Q: What does r2SCAN+rVV10 give for SrSnGeO5 [C2/c]?
A: The volume per atom is 13.4 Å³ per atom.

Q: What does r2SCAN+rVV10 give for Rb2Mg2Te3 [Pnma] (temperature: 300)?
A: The r2SCAN Boltzmann-transport lattice thermal conductivity κl along the best-conducting direction at room temperature is 0.57 W/(m·K), the r2SCAN-BTE orientationally averaged lattice thermal conductivity at room temperature in the isotopically pure limit is 0.49 W/(m·K), the four-phonon scattering fraction for heat-carrying modes at room temperature from the Boltzmann transport equation with r2SCAN is 11.3 %, the thermal-conductivity-weighted median phonon mean free path at room temperature from r2SCAN BTE calculations is 8.8 nm, the a-axis lattice thermal conductivity at room temperature (r2SCAN, phonon BTE) is 0.48 W/(m·K) and the lattice contribution to the thermal conductivity along b at room temperature (Boltzmann transport, r2SCAN meta-GGA) is 0.40 W/(m·K).

Task: estimate the r2SCAN meta-GGA result for tetrarooseveltite (bismuth(III) arsenate).
Answer: clamped-ion permittivity ε∞ computed with the r2SCAN functional 4.98

Q: What does r2SCAN meta-GGA give for a (1 1 1)-oriented Fe5B6 surface [Cmmm]?
A: The workfunction is 5.01 eV.

Task: estimate the r2SCAN+D4 result for a (2 1 0)-oriented ScAsTe surface [Pnma].
Answer: surface energy 0.82 J/m2

Q: What does DFT (PBEsol) give for HgCd2 [I4/mmm]?
A: The magnetization M is 0.00 μ_B/atom.

Task: estimate the r2SCAN meta-GGA result for a (1 1 0)-oriented surface of LiGaO2 (lithium gallium oxide) [Pna21].
Answer: surface energy 1.40 J/m2

Q: What does r2SCAN meta-GGA give for SrPtGe [Pnma]?
A: The slope of wavenumber versus pressure for the highest mode at the Brillouin zone centre is 4.20 cm⁻¹ per GPa, the Grüneisen parameter γ of the highest Γ-point mode is 1.86, the pressure coefficient of the highest-frequency Raman mode is 4.20 cm⁻¹ per GPa, the lowest Grüneisen coefficient of Brillouin-zone-centre vibrations with frequencies exceeding 50 cm⁻¹ is 1.37, the bulk modulus from hydrostatic compression is 84 GPa and the highest zone-centre vibrational wavenumber excluding the longitudinal-optical (LO) shift is 190 cm⁻¹.

Task: estimate the r2SCAN meta-GGA result for the (010) surface of Na3InS3 [C2/c].
Answer: surface energy 0.31 J/m2

Task: estimate the r2SCAN meta-GGA result for RbV3O8 [P21/m].
Answer: magnetization M 0.00 μ_B/atom

Task: estimate the r2SCAN meta-GGA result for Mg5(PO4)3F [P63/m].
Answer: energy separation to the next conduction band at the CBM 2.64 eV, minimum VB1–VB2 splitting over states near the VBM 0.00 eV, smallest principal effective mass of holes 3.93 m_0, mh* along the heaviest direction 8.78 m_0, magnitude of the exchange splitting of the valence band edge 0.00 eV and splitting between the top two valence bands at the VBM 0.00 eV

Q: What does r2SCAN meta-GGA give for Hf6N5 [C2/m]?
A: The phonon-limited resistivity along the most conductive direction at room temperature is 35.48 micro-ohm cm.